First-principles data

When one impact of a neutral 50 eV Ar atom on clean TiN(100) (incidence: normal, aim offset: 0.1 Å from center of widest top-layer gap, impact parameters: 1.40 Å (N, top) and 1.58 Å (N, top), slab: 0 K, depth origin: highest host atom (negative = above)) is calculated with r2SCAN molecular dynamics (remark: one trajectory, not a mean), the kinetic energy of the projectile (at 0.8 fs) is 50.03 eV, the kinetic energy of the projectile (at 5 fs) is 49.99 eV, the kinetic energy of the projectile (at 9.2 fs) is 49.72 eV, the kinetic energy of the projectile (at 13.4 fs) is 47.89 eV, the kinetic energy of the projectile (at 17.8 fs) is 40.61 eV and the kinetic energy of the projectile (at 22.8 fs) is 25.15 eV. We ran r2SCAN molecular dynamics on one impact of a neutral 5 eV Cl atom on single free layer of graphene (normal impact, aim point at in-plane distances of 1.10 and 1.11 Å from two outermost-layer C atoms, sample at 0 K, depths referenced to the topmost host atom, negative outward) (remark: one trajectory, not a mean) and found that its kinetic energy of the projectile (at 1.3 fs) is 6.13 eV, its kinetic energy of the projectile (at 12.2 fs) is 6.03 eV, its kinetic energy of the projectile (at 24.9 fs) is 4.03 eV, its kinetic energy of the projectile (at 36.4 fs) is 0.76 eV, its kinetic energy of the projectile (at 54.5 fs) is 0.67 eV and its kinetic energy of the projectile (at 80.5 fs) is 1.37 eV. When one impact of a neutral 75 eV Ar atom on Cl-Si(100)(2×1) with one Si-Cl bond on each dimer atom (incident along the normal, aimed at a point 0.1 Å from the middle of the widest gap between the top atoms, on a line that passes 1.90 Å from Si 1.2 Å below the top and 0.15 Å from Si 2.5 Å below the top, slab at 0 K, depth below the host's uppermost atom (above it counts as negative)) is calculated with r2SCAN molecular dynamics (remark: one trajectory, not a mean), the kinetic energy of the projectile (at 21.3 fs) is 73.74 eV, the kinetic energy of the projectile (at 24.7 fs) is 71.63 eV, the kinetic energy of the projectile (at 33.9 fs) is 18.90 eV, the kinetic energy of the projectile (at 44.3 fs) is 1.71 eV, the kinetic energy of the projectile (at 187.4 fs) is 0.02 eV and the kinetic energy of the projectile (at 355.4 fs) is 0.04 eV. We ran r2SCAN molecular dynamics on one impact of a neutral 35 eV Ar atom on isolated h-BN monolayer (at normal incidence onto a 0 K slab, trajectory passing 0.71 Å from B and 0.73 Å from N, both at the top, depths measured from the host's highest atom, positive downward, negative above) (remark: one trajectory, not a mean) and found that its kinetic energy of the projectile (at 1 fs) is 35.03 eV, its kinetic energy of the projectile (at 6 fs) is 34.82 eV, its kinetic energy of the projectile (at 11 fs) is 33.00 eV, its kinetic energy of the projectile (at 16.4 fs) is 24.35 eV, its kinetic energy of the projectile (at 21.9 fs) is 9.28 eV and its kinetic energy of the projectile (at 25.6 fs) is 3.30 eV. When one impact of a neutral 5 eV O atom on a-Si$_{3}$N$_{4}$ with F and NH (rearranged structure) (impinging along the normal, aimed 0.1 Å from the highest Si, with the line 0.69 Å from an F atom 0.6 Å over the top and 0.10 Å from an Si atom 0.8 Å under the top, surface at 0 K, depths below the host's highest atom (above it negative)) is calculated with r2SCAN molecular dynamics (remark: the total energy wasn't well conserved; one trajectory, not a mean; a learned potential made the glass), the kinetic energy of the projectile (at 67.2 fs) is 0.95 eV, the kinetic energy of the projectile (at 70.2 fs) is 0.38 eV, the kinetic energy of the projectile (at 121.2 fs) is 0.42 eV, the kinetic energy of the projectile (at 143.7 fs) is 0.31 eV, the kinetic energy of the projectile (at 181.2 fs) is 0.40 eV and the kinetic energy of the projectile (at 257.7 fs) is 0.22 eV. We ran r2SCAN molecular dynamics on one impact of a neutral 50 eV Ar atom on clean monoclinic HfO$_{2}$($\bar{1}$11) surface (incidence angle 55° to the normal, impact parameters 1.49 Å (O, 0.6 Å below the top) and 0.70 Å (Hf, 0.9 Å below the top), 0 K, depth zero at the highest host atom, positive inward, negative outward) (remark: one trajectory, not a mean) and found that its kinetic energy of the projectile (at 105.8 fs) is 16.96 eV. When one impact of a neutral 50 eV Ar atom on clean Si$_{0.5}$Ge$_{0.5}$(100)-p(2×2) surface with buckled dimers (incident along the normal, aimed at a point 0.1 Å from the middle of the widest gap between the top atoms, on a line that passes 0.51 Å from Ge 2.9 Å below the top and 1.52 Å from Ge 4.3 Å below the top, slab at 0 K, depth below the host's uppermost atom (above it counts as negative)) is calculated with r2SCAN molecular dynamics (remark: one trajectory, not a mean), the kinetic energy of the projectile (at 28.8 fs) is 11.88 eV, the kinetic energy of the projectile (at 53.6 fs) is 10.30 eV, the kinetic energy of the projectile (at 85.5 fs) is 8.02 eV, the kinetic energy of the projectile (at 115.4 fs) is 9.25 eV and the kinetic energy of the projectile (at 144.4 fs) is 9.38 eV. We ran r2SCAN molecular dynamics on one impact of a neutral 5 eV O atom on reconstructed F-terminated a-SiO$_{2}$ surface (impacting along the normal, in-plane distances 0.56 Å from F (1.4 Å below the top) and 0.92 Å from Si (2.3 Å below the top), at 0 K, when the force on the projectile peaks) (remark: the total energy wasn't well conserved; one trajectory, not a mean; a learned potential made the glass) and found that its kinetic energy of the projectile is 0.21 eV.